Computed values

| Crystal | System | Theory | Remark | Strongest-binding-site segregation energy, relative to the most stable site in bulk Mo (negative if bound) [eV] |
|---|---|---|---|---|
| Zn at the Σ3 (112)[1-10] symmetric tilt grain boundary (coherent twin) in bcc Mo | 1.37 solute atoms per nm² | RPBE | the same calculation in r2SCAN missed its lab check | -0.16 |